compound, symmetry, case, theory, remark, result
SnRuMnTi, F-43m, "(110) surface, film 6.5 angstroms in thickness", r2SCAN, doubtful, total magnetic moment per atom 0.8 Bohr magnetons per atom
ordered Cd0.75Hg0.25Se, Pm, -, DD-RSH-CAM, -, calculated largest spacing between adjacent energy levels near the Fermi level 1.416 eV; calculated energy gap between occupied and unoccupied states 1.416 eV
CoPSe, P21/c, "(100) surface, film 11.1 angstroms in thickness", HSE06, -, electron affinity (EA) 4.3 eV
KGeF2Cl, P21/m, "(010) surface, film 11.7 angstroms in thickness", r2SCAN, -, calculated band-gap energy 4.1 eV
NiSc2Mg, P4/mmm, "Ag_Mg defect, sublattice concentration 1/8", PBEsol, -, density of states within about 0.4 eV of the Fermi energy 0.819 states/eV per atom
Ga3Ni2RhZr3, P-62m, "(10-10) surface, film 17.9 angstroms in thickness", PBEsol, -, electron work function 4.0 eV
Cd4HgSe5, R3m, -, PBEsol, -, bulk modulus K 52 GPa
Sn4Co3, R-3m, -, LDA, -, density of states within about 0.4 eV of the Fermi energy 0.969 states/eV per atom
WScMg2O6, R3, "Sr_Mg defect (site 2 of 2), sublattice concentration 1/8", HSE06, doubtful: it includes the strain energy of another functional's geometry, energy of substitution 0.2 eV
In2Ni6C, Fm-3m, "(111) surface, film 8.6 angstroms in thickness", HISS, doubtful: it includes the strain energy of another functional's geometry, surface energy σ 1.6 J/m2
ordered BiSbS1.5Te1.5, P2/m, -, r2SCAN+D3(BJ), doubtful: the gap is so narrow that the bands may be inverted, CBM effective mass 0.14 mₑ
ordered Mg0.25Zn0.75S0.25Se0.75, P3m1, "(11-20) surface, film 9.9 angstroms in thickness", HSE06, -, ionization potential (IP) 6.5 eV
ordered W0.25Mo0.75Se2, P-6m2, "Sb_W defect, sublattice concentration 1/4", optB86b-vdW, "doubtful: the moment doesn't fit the electron count, so bands are partly filled on this k-mesh", net spin magnetisation per cell 0.778 μB; maximum spin magnetic moment on a single atom 0.147 μB
In8Mg4Ba, C2/m, "In_Mg^{0} defect (site 1 of 2), supercell of 26 atoms", PBEsol, -, density of states within about 0.4 eV of the Fermi energy 0.393 states/eV per atom
ScGeNbO6, P42nm, "neutral O vacancy (site 3 of 3), 36-atom cell, from the pure elements", HSE06, doubtful: it includes the strain energy of another functional's geometry, formation enthalpy 4.7 eV
CoZrGe, Pnma, "(010) surface, film 3.9 angstroms in thickness", PBEsol, -, electron work function 4.4 eV